r2SCAN ΔSCF gives Sr on Hf's site next to a vacancy of O in monoclinic HfO2 [P21/c] (charge 0, on the O site with 3 Hf at 2.04 to 2.14 Å, atom: O with 2 Hf at 1.95 to 2.05 Å and 1 Sr at 2.27 Å, 2.3 Å from the defect) (remark: such values missed their lab check) a ΔE$_B$(O 1s) relative to the same site in the perfect lattice of -0.72 eV, an O 1s XPS chemical shift vs. the mean of all oxygen sites in the defect-free crystal of -0.96 eV, an initial-state component of the oxygen 1s XPS chemical shift, referenced to the same crystallographic site in the defect-free host of -0.76 eV and a final-state contribution to the O 1s core-level shift relative to the same site in the perfect crystal of 0.04 eV. DD-PBE0 on HSE06 geometries gives a pair made of a Bi substitutional and a native Si interstitial in diamond cubic Si (charge 0, spin 1/2, about Cs symmetry, nucleus: Si with 4 Si at 2.33 to 2.41 Å, 3.22 Å from the atom with the most spin, mean of 2 alike) (remark: the isotropic part lacks core polarization) a Fermi-contact hyperfine coupling a for silicon-29 of -19.1 MHz and an anisotropic ²⁹Si hyperfine constant b (A∥ = a + 2b) of -0.76 MHz. harmonic transition-state theory on r2SCAN+rVV10//rev-vdW-DF2 gives the reaction SiCl$_4$* → SiCl$_3$* + Cl* on Si-terminated CoSi$_2$(111) precovered with 1.3 iPr-amd per nm² (1.49 nm² cell, iPr-amd: N,N'-diisopropylacetamidinate) (remark: the same calculation in rev-vdW-DF2 missed its lab check on clean surfaces' barriers; the saddle is mainly another motion than the bond's breaking; may be too fast, as any rise to the separated fragments isn't counted) a log10 k$_f$(200 °C) in s⁻¹ of 1.7, a log10 k$_f$(300 °C) in s⁻¹ of 3.6, a log10 k$_f$(400 °C) in s⁻¹ of 4.9 and a log₁₀ of the reaction probability per gas-surface collision at 300 °C, without blocking by the layer of -8.5. transition-state theory on PBEsol with r2SCAN+rVV10's prefactor predicts that atomic Pd on a single PtSe$_2$ sheet (1T polytype, isolated adatom) (remark: the same calculation in r2SCAN+rVV10 missed its lab check on barriers) has a surface-diffusion hop rate per path, lowest-barrier direction, 25 °C of 7.7e+07 s⁻¹, a surface-diffusion hop rate per path, lowest-barrier direction, 100 °C of 5.7e+08 s⁻¹, a surface-diffusion hop rate per path, lowest-barrier direction, 250 °C of 5.5e+09 s⁻¹ and a surface-diffusion hop rate per path, lowest-barrier direction, 400 °C of 1.9e+10 s⁻¹. PBEsol gives the step along [3-31] on the (110) surface of WSi2 (C11b structure, unreconstructed, one layer high, from the vicinal (5 4 -3) surface with terraces 10.2 Å wide, for the W atom with 6 neighbours within 3.13 Å) a z − z$_{bulk}$ (z along the outward normal of the vicinal surface) of -0.14 angstrom, an average change from bulk in the lengths of bonds to neighboring atoms of -3.6 % and a centroid of the occupied d-projected DOS with respect to E$_F$ of -2.27 eV. r2SCAN+rVV10 predicts that a loss peak (mostly the O-H stretch of weakly hydrogen-bonded OH bonded to Si; the lower in wavenumber of 2 such) in the infrared difference spectrum (after less before, reacting groups only, field normal to the surface, 20 cm-1 line width) of the step O-H* + SiMe3(NC4H8) → O-SiMe2(NC4H8)* + CH4 on (101) surface of α-cristobalite SiO$_2$ with 4.9 Q³ silanols/nm² (simulation cell of 1.6 nm²) (remark: not checked against measurements; the product may have lower forms) has an IR intensity loss per cell (equivalent single line of the same peak height) of 33 km/mol. r2SCAN gives a Ga atom (neighbours O at 1.83, 1.90, 1.93 and 2.01 Å; nearest metal Ga at 2.88 Å; 1.76 Å from the defect) at an O vacancy (charge +1; the missing O was bonded to 2 Ga and 1 Zn; nearest metals Ga at 1.7 Å, Ga at 1.8 Å, Zn at 2.1 Å, Zn at 3.1 Å and Ga at 3.3 Å) in amorphous Ga-Zn oxide (Ga:Zn = 2:1) (remark: a learned potential made the glass; this form is never the stable one in HSE06) a site-projected s spin magnetisation (PAW sphere) of 0.025 electrons, a n$_p$↑ − n$_p$↓ within the atomic PAW sphere of 0.033 electrons and a l = 2 spin population in the atom's PAW augmentation sphere of 0.011 electrons. PBEsol ΔSCF on r2SCAN+rVV10 geometries gives a surface F atom (bonded to Zr of the adsorbate; accepting 3 H bonds from N; 0.4 Å above the adsorbate-free surface's top heavy atom) beside reacted Zr(NMe2)4 (split into C6H18FN3Zr (with F from the slab, with no bond to the surface) and C2H6N (on Si)) on β-Si$_3$N$_4$(0001):F,NH (6.0 and 6.0 nm⁻²) (areal coverage of 0.67 per square nanometer) (remark: its lab check passed, but had no case like this; other products may be lower) a BE(F 1s) relative to E$_{vac}$ of the surface prior to adsorption (single-line experimental calibration) of 689.65 eV.